Calculated properties

1. Rb2AsOF5 (I4mm): SevenNet-0 (machine-learned potential) elastic tensor component C44 7.56 GPa, Poisson's ratio (Hill) 0.291, isotropic aggregate VP 2.650 km/s, isotropic aggregate VS 1.438 km/s, Debye temperature ΘD from the average sound velocity 180.2 K
2. In3Cu2Co2Sb3 (P3m1): MACE-MPA-0 (machine-learned potential) elastic tensor component C44 32.78 GPa, Poisson's ratio (Hill) 0.340, isotropic aggregate VP 3.623 km/s, isotropic aggregate VS 1.785 km/s, Debye temperature ΘD from the average sound velocity 220.1 K
3. Cs2LiIrBr6 (P-3m1): PET-OMAD-S (machine-learned potential) elastic tensor component C44 1.98 GPa, Poisson's ratio (Hill) 0.293
4. Rb2NaAs (P63/mmc): DFT-PBEsol elastic tensor component C44 9.24 GPa, Poisson's ratio (Hill) 0.247, isotropic aggregate VP 2.889 km/s, isotropic aggregate VS 1.675 km/s, Debye temperature ΘD from the average sound velocity 169.0 K